amorphous form of InGaZnO4, Ga atom (bonded to 4 O; to 5 O without the defect; 2.27 Å from the defect) at an O vacancy holding one H (charge +1; as H on metal; the missing O was bonded to 3 In and 1 Ga; nearest metals In at 2.2 Å, Ga at 2.3 Å, In at 2.3 Å, In at 2.7 Å and Ga at 3.6 Å)
functional: LAK on r²SCAN geometries
remark: such values missed their lab check; a learned potential made the glass
C_Q(⁷¹Ga): 3.6 MHz